Calculated properties

amorphous SiO2 on amorphous InGaZnO4 (model 2), In atom (bonded to 4 O at 2.04 to 2.11 Å; 1.4 Å from the defect's centre; at the interface) at an O vacancy with added 2 H (charge +2; 1.1 Å into the amorphous SiO2 from the interface) in a stack / r2SCAN ΔSCF on HSE06 geometries (remark: atoms' shifts narrowly missed their lab check; one small model of the interface; a final state kept from drawing electrons into an empty level) / core-level In 3d binding-energy shift (relative to the same atom without the defect): 1.52 eV
amorphous In-Ga oxide (In:Ga = 1:1), In atom (neighbours O at 2.09, 2.10, 2.13, 2.14, 2.26 and 2.28 Å; nearest metal Ga at 2.99 Å), defect-free, quenched sample 5 / HSE06 ΔSCF on r2SCAN geometries (remark: not checked against measurements; a learned potential made the glass) / core-level In 3d binding-energy shift (relative to its element's mean in the defect-free film): -0.75 eV
amorphous InGaZnO_x (In/Ga/Zn molar ratio 4/1/1), In atom (with a share of the trapped electrons; neighbours O at 2.09, 2.14, 2.15 and 2.20 Å; nearest metal In at 2.77 Å; 5.42 Å from the defect) at interstitial H (charge -1; as a hydroxyl; nearest metals Ga at 2.5 Å, Ga at 2.5 Å, In at 2.6 Å, In at 2.7 Å and In at 2.8 Å) / HSE06 ΔSCF on r2SCAN geometries (remark: not checked against measurements; a learned potential made the glass; the structure isn't a minimum in HSE06; metals trap two of the electrons, and in HSE06 such forms are almost never as stable as charge +1; without the cell's charged background, about 0.2 eV higher per unit of positive charge) / core-level In 3d binding-energy shift (relative to its element's mean in the defect-free film): -0.27 eV
wurtzite zinc oxide (P6_3mc), Ag–In defect pair (AgZn–InZn), charge 0, atom: In with 4 O at 2.03 to 2.07 Å, part of the defect / HSE06 ΔSCF on r2SCAN geometries (remark: such values missed their lab check, which had only other elements) / core-level In 3d binding-energy shift (relative to In on Zn's site at charge +1): -0.53 eV